First-principles data

wurtzite AlN, zinc-vacancy pair (Zn$_{Al}$–V$_{N}$), charge -1, spin 1/2, about Cs symmetry, nucleus: N with 4 Al at 1.87 to 1.91 Å, 4.84 Å from the atom with the most spin, mean of 2 alike / DD-PBE0 on HSE06 geometries / isotropic ¹⁴N hyperfine coupling a 17.6 MHz / axial ¹⁴N hyperfine coupling b (A∥ = a + 2b) 1.63 MHz / quadrupole coupling eQVzz/h of ¹⁴N 0.14 MHz / net spin on the atom (in its Voronoi cell) 0.040 electrons
amorphous multicomponent oxide with In, Ga and Zn cations in a mole ratio of 1:3:6, O atom (bonded to 1 In, 1 Ga and 2 Zn; to 1 Ga and 2 Zn without the defect; 3.84 Å from the defect) at an O vacancy (charge +2; the missing O was bonded to 1 Ga and 3 Zn; nearest metals Zn at 1.7 Å, Ga at 2.3 Å, Ga at 2.6 Å, Zn at 2.8 Å and Zn at 2.8 Å) / LAK on r2SCAN geometries (remark: such values missed their lab check; a learned potential made the glass; includes a lasting rearrangement of the glass) / quadrupole coupling C_Q of ¹⁷O 1.97 MHz
loss of H⁺ and H$_{2}$O from [Sn(C$_{2}$H$_{7}$O$_{7}$P$_{2}$)(H$_{2}$O)$_{3}$]⁺ to give [Sn(C$_{2}$H$_{6}$O$_{7}$P$_{2}$)(H$_{2}$O)$_{2}$] in water, ligand, in any protonation state: 1-hydroxyethane-1,1-diphosphonate / ωB97M-V/SMD//B3LYP-D4 with 12 explicit outer waters (remark: this method missed its lab check; the method's mean absolute error on like measurements is 1.6 log units) / pKa at 25 °C -2.7 / standard Gibbs energy of reaction at 25 °C -15.3 kJ/mol
a single Al adatom on monolayer WSe2 under 3% of biaxial tension / r2SCAN+rVV10 (remark: may depend on the cell and k-mesh) / distance to the nearest Se atom (at its lowest site) 2.70 Å / height above the clean surface's outermost atom (at its lowest site) 1.79 Å / Bader charge (at its lowest site) 0.89 e / magnitude of its Hirshfeld spin moment (at its lowest site) 0.01 μB
amorphous gallium-zinc oxide (1:1 Ga:Zn), Zn atom (bonded to 4 O at 1.93 to 1.97 Å), pristine structure from quench run 6 / r²SCAN (remark: such values missed their lab check; a learned potential made the glass) / quadrupole coupling C_Q of ⁶⁷Zn 26.3 MHz / field-gradient asymmetry η 0.18
monoclinic HfO$_{2}$, silicon-copper pair (Si$_{Hf}$–Cu$_{i}$), charge 0, C1 symmetry, local vibrational mode: the 2nd highest of 2, mainly a stretch of O-Si / r²SCAN (remark: its lab check passed, but had no case like this) / isotope shift of the harmonic wavenumber (³⁰Si in place of ²⁸Si at the defect's Si) -5.2 cm-1 / isotope shift of the harmonic wavenumber (¹⁸O in place of ¹⁶O at an O 1.64 Å from the defect's Si) -30.6 cm-1
RuSi in Pm$\bar{3}$m, substitutional cadmium impurity at the ruthenium site (Cd$_{Ru}$), chemical potentials bounded by the elemental phases or spontaneous vacancy formation, competing compounds not considered / PBEsol on r2SCAN geometries (remark: not checked against measurements; may not be converged with the cell's size) / solution energy (Ru-rich, Cd from bulk Cd) 4.18 eV / solution energy (Si-rich, Cd from bulk Cd) 3.25 eV
CH$_{3}$CH(CH$_{3}$)OH(ads) → CH$_{3}$CH(CH$_{3}$)O(ads) + H(ads) on Ru(0001) at a Cl precoverage of 5.9 nm⁻², supercell area of 1.02 nm² / rev-vdW-DF2 / O-H distance in the transition state (breaking bond) 1.46 Å / magnitude of the transition state's imaginary frequency (rigid slab) 1118 cm-1 / net Bader charge on the adsorbate in the transition state -0.31 e / zero-point correction to the forward barrier -0.21 eV